Simulation summary

- Σ9 (221)[1-10] symmetric tilt boundary in fcc Cu: RPBE (remark: not checked against measurements) work of separation (W_sep) 1.83 J/m2
- clean Ir(111) surface, Al atom (bonded to O and 2 C, and to 2 Ir of the surface) of intact adsorbed AlMe2(OiPr), adsorbed at a surface density of 0.98 × 10¹⁴ per cm²: RPBE ΔSCF on r2SCAN+rVV10 geometries (remark: not checked against measurements; partly dissociated, with a bond stretched by over 18%) core-level Al 2p3/2 binding-energy shift (relative to Al bonded to O and 2 C in gaseous AlMe2(OiPr), after adding the adsorbate-free surface's work function) -1.07 eV
- pseudomorphic Rh/W(100), 3 ML coverage: r2SCAN+rVV10 (remark: the slab's magnetism may be an artefact) electron work function 4.25 eV, shortest bond from the contact layer to a substrate W atom 2.57 Å, net atomic charge from Bader analysis, per first-layer atom -0.52 e, abs(m_s) per atom in the topmost layer, Hirshfeld partitioning 0.00 Bohr magnetons, d-band centre of the outermost atomic layer, referenced to the Fermi energy -1.72 eV
- bimolecular surface step on Al/Co-terminated CoAl(110) that takes Co(tmeda)Cl2* + Al(CH3)2* to Co(tmeda)Cl* + Al(CH3)2Cl*, tmeda: tetramethylethylenediamine: RPBE//rev-vdW-DF2 (remark: may include the slab's own magnetism; only an estimate, as no saddle converged) ΔE‡ from the separately adsorbed reactants 0.52 eV
- bcc Nb, nearest-neighbor V_Nb–Co_Nb pair, in the lowest-lying minimum on its diffusion path: RPBE on-site magnetic moment of the solute 0.0 Bohr magnetons, defect-induced magnetic moment change ΔM 0.0 Bohr magnetons
- SiH adsorbed on the Ru(0001) surface: optB88-vdW//rev-vdW-DF2 (remark: the same calculation in rev-vdW-DF2 missed its lab check) E_form using SiH4 gas and H2 gas as references -1.51 eV
- NaCl-type Al0.67Sc0.33N with magnesium substituting for 6.25% of the cations and charge-balancing vacancies at 2.08% of the nitrogen positions, no applied stress, one SQS realization with cell contents Al29Sc16Mg3N47: LDA (remark: the same calculation in r2SCAN+rVV10 missed its lab check) relative energy (wurtzite phase = 0) -33.0 meV per formula unit
- parallel bilayer of CdI2-type CaCl2 on InSe in AbbA CaB stacking, stacking order: bottom → top, anions: uppercase, in-plane lattices: strained to match: rev-vdW-DF2 (remark: not checked against measurements) valence band maximum with respect to the top-surface vacuum level -6.080 eV, conduction band minimum relative to the top vacuum level -4.618 eV
- gas-phase dissociative ionization e⁻ + SiMeI3 → SiMeI2 + I⁺ + 2 e⁻: ωB97M-V//ωB97X-D3(BJ) (remark: not checked against measurements) E_th (thermochemical, 0 K) 13.36 eV
- NSi2H6⁻ formation from TiCl3(NSi2H6) by gas-phase DEA with loss of neutral TiCl3: PBE0-D3(BJ)//ωB97X-D3(BJ) (remark: not checked against measurements) E_th (thermochemical, 0 K) 0.81 eV
- amorphous phase of Si2N2O, one Kr atom: transition-state theory on r2SCAN on r2SCAN+rVV10 geometries (remark: not checked against measurements; a learned potential made the glass; uncertain by an order of magnitude or more; a real film may be far more permeable) lg P at 25 °C (permeability P in mol/(m·s·Pa), dilute permeant, median over 5 cells) -130.1, lg P at 200 °C (permeability P in mol/(m·s·Pa), dilute permeant, median over 5 cells) -87.4, lg P at 400 °C (permeability P in mol/(m·s·Pa), dilute permeant, median over 5 cells) -65.8, lg P at 900 °C (permeability P in mol/(m·s·Pa), dilute permeant, median over 5 cells) -44.0
- gas-phase reaction ZnClI⁻ → ZnI + Cl⁻: ωB97M-V//ωB97X-D3(BJ) (remark: not checked against measurements) E_diss at 0 K 1.97 eV
- single gas-phase pair of neutral Cl and As atoms, lowest-energy electronic solution found, vs. two non-interacting atoms: scalar-relativistic CCSD(T) (remark: not checked against measurements) interatomic potential energy U(r) at r = 0.9 Å 146.1 eV, interatomic potential energy U(r) at r = 1 Å 97.00 eV, interatomic potential energy U(r) at r = 1.1 Å 63.53 eV, interatomic potential energy U(r) at r = 1.2 Å 40.47 eV, interatomic potential energy U(r) at r = 1.3 Å 24.83 eV, interatomic potential energy U(r) at r = 1.4 Å 14.43 eV
- LuNiGa4 in Cmcm, r2SCAN structure, axes a < c < b: r2SCAN with spin–orbit coupling + Boltzmann transport with a constant mean free path (remark: not checked against measurements) Δρ_⊥/ρ_0 (orbital, averaged over three axes, Bλ = 100 T·nm) 3.1 %, Δρ_⊥/ρ_0 (orbital, averaged over three axes, Bλ = 1000 T·nm) 59 %, longitudinal orbital MR (three-axis average, field × mean free path = 100 T nm) 1.5 %, longitudinal orbital MR (three-axis average, field × mean free path = 1000 T nm) 24 %
- wurtzite-type GaN with lanthanum substituted on 8.33% of the cation sites, (0001) film, +2% biaxial strain, Ga44La4N48 SQS cell, homogeneous polarization switching via the h-BN-like structure: HSE06 on r2SCAN+rVV10 geometries computed band gap (at the transition state) 2.68 eV
- gaseous IrOF3, name: trifluorooxoiridium: r2SCAN-D4//ωB97X-D3(BJ) relative electronic energy of the triplet (singlet = 0) 0.04 eV
- splitting of chemisorbed Mo(CH2CHCCH2) into a molybdenum adatom and adsorbed CH2CHCCH2 on Mo(110): rev-vdW-DF2 (remark: this method puts whole depositions too far uphill; a bond is so stretched that an adsorbate may be little more than its pieces) reaction energy with each species adsorbed separately -0.35 eV
- amorphous TiO2 with 4.1 OH per 100 Å² of surface, tetrakis(dimethylamido)titanium adsorbed on a full inhibitor layer of butanethiol (bound by BuSH + OH* → C4H9S* + H2O; 2.7 per nm²), 10 Pa gas pressure, 1.46 nm² cell: transition-state theory on rev-vdW-DF2//r2SCAN+rVV10 (remark: not checked against measurements; one patch of a glass that a learned potential made; with estimated vibrations) log₁₀ of the equilibrium fractional surface coverage of the undissociated molecule at 250 °C, reactions excluded -9.3
- the reaction CH3C* → CH3* + C* on Al/Sc-terminated Al3Sc(111): harmonic transition-state theory on RPBE//rev-vdW-DF2 log10(k_f/s⁻¹) at 200 °C -5.2, log10(k_f/s⁻¹) at 300 °C -1.9, log10(k_f/s⁻¹) at 400 °C 0.5
- A15 AlNb3 in Pm-3n, cubic, r2SCAN-relaxed structure: r2SCAN with spin–orbit coupling (remark: the lattice has imaginary phonons at 295 K in one or more functionals) v_F (Fermi-surface average) 2.91 ×10⁵ m/s
- Y,Nb-codoped polar orthorhombic ZrO2 (Pca2₁) with 6.25% Y and 6.25% Nb on the cation sites, (001) film, 0% epitaxial strain, one Zr28Y2Nb2O64 SQS supercell: r2SCAN+rVV10 effective coordination number (ECN) of Y 6.8, average bond length of Y 2.263 Å, effective coordination number (ECN) of Zr 6.7, average bond length of Zr 2.146 Å, effective coordination number (ECN) of Nb 6.4, average bond length of Nb 2.043 Å
- ZnCl + SiCl4 abstraction channel of the gas-phase ZnCl2 + SiCl3 reaction: CCSD(T)//ωB97X-D3(BJ) ΔH_r(T = 298 K) -18.3 kJ mol⁻¹
- gaseous SnH2(CF3), name: dihydrido(trifluoromethyl)tin: ωB97M-V without VV10//ωB97X-D3(BJ) (remark: not checked against measurements) static electronic polarizability (α_xx + α_yy + α_zz)/3 8.84 Å³
- interstitial H in amorphous InGaZnO4, 168-atom sample no. 2: r²SCAN (remark: a learned potential made the glass; the activation energy is too high, to judge by measurements) long-range E_m from the lowest-energy site in the +1 charge state 1.17 eV
- stack of HfO2 (monoclinic, (010) orientation) between TiN(001) electrodes with its oxygen content raised by 7.5 atoms/nm², model's 8 Ti atoms bonded to five N and one O in the electrode in a stack: PBEsol on r2SCAN geometries (remark: atoms' shifts narrowly missed their lab check; one small model of the interface) mean initial-state Ti 2p CLS relative to the average BE in the electrode interior 0.33 eV, lowest titanium 2p core-level binding-energy shift (initial state) from the average over the interior of the electrode 0.02 eV, maximum Ti 2p initial-state CLS with respect to the average line position in the electrode interior 0.66 eV
- CN adsorbed on the W(110) surface: RPBE//rev-vdW-DF2 (remark: the same calculation in rev-vdW-DF2 missed its lab check) formation energy referenced to gas-phase CH4, NH3 and H2 0.93 eV
- amorphous In-Ga-Zn oxide (In:Ga:Zn = 10:1:1), In atom (bonded to 5 O; 3.70 Å from the defect) at interstitial H (charge -1; as a hydroxyl; nearest metals In at 2.4 Å, In at 2.5 Å, In at 2.6 Å, In at 2.9 Å and In at 3.1 Å): r²SCAN (remark: not checked against measurements; a learned potential made the glass; it may ionize in a larger cell; metals trap two of the electrons, and in HSE06 such forms are almost never as stable as charge +1; without the cell's charged background, about 0.2 eV higher per unit of positive charge; with the core hole its sign may differ) initial-state ΔBE(In 1s) vs. the In mean in the defect-free film 0.11 eV, initial-state In 1s core-level binding energy shift relative to the same atom in the defect-free structure 0.02 eV
- AlNi in Pm-3m, cubic, under [111] uniaxial compressive stress: r²SCAN (remark: past the first instability in r2SCAN) σ_true (compression positive) at compressive strain ε = 24% 234.6 GPa, σ_true (compression positive) at compressive strain ε = 26% 276.8 GPa, σ_true (compression positive) at compressive strain ε = 28% 324.7 GPa, σ_true (compression positive) at compressive strain ε = 30% 382.5 GPa
- the gas-phase reaction Cu(tfac) → Cu + tfac, tfac: trifluoroacetylacetonato: a collision-limit estimate on PBE0-D3(BJ) (remark: not checked against measurements) common logarithm of an upper bound on the high-pressure-limit rate constant in s⁻¹ at 200 °C -19.1, common logarithm of an upper bound on the high-pressure-limit rate constant in s⁻¹ at 300 °C -12.8, common logarithm of an upper bound on the high-pressure-limit rate constant in s⁻¹ at 400 °C -8.3
- Si(001)-(2×1) with all other surface sites capped by H, reaction Ge2H6(g) → GeH3* + GeH3* (dissociative adsorption; GeH3 goes to the Si atom and GeH3 to the As atom) at the two atoms of one dimer (bare Si and bare As), in-plane supercell area 2.36 nm²: rev-vdW-DF2//r2SCAN+rVV10 (remark: not checked against measurements) adsorption energy prior to reaction, negative for binding -0.41 eV, E(product) − E(separated reactants) -0.54 eV
- TaCr2 in P63/mmc, r2SCAN structure: PBEsol + Boltzmann transport with a constant mean free path (remark: the same calculation in r2SCAN missed its lab check; the mean Hall coefficient's sign depends on the scattering that is assumed) ordinary Hall coefficient R_0 at 295 K in a weak field parallel to a (negative for electron-like carriers) -0.380 ×10⁻¹⁰ m³/C, normal Hall coefficient at 295 K in a weak magnetic field parallel to c (negative for n-type conduction) 0.638 ×10⁻¹⁰ m³/C, direction-averaged initial slope dρ_H/dB of the ordinary Hall resistivity at 295 K (negative if electron-like) -0.041 ×10⁻¹⁰ m³/C
- β-ZrF4(100), reaction Zr* + 4 F* + Htfac(g) → Zr vacancy + ZrF3(tfac)(g) + HF(g) (tfac = trifluoroacetylacetonate) at a top Zr atom (originally bonded to 6 F), 1.54 nm² cell: r2SCAN+rVV10 (remark: this method missed its lab check on which materials etch) net reaction energy per atom removed 3.33 eV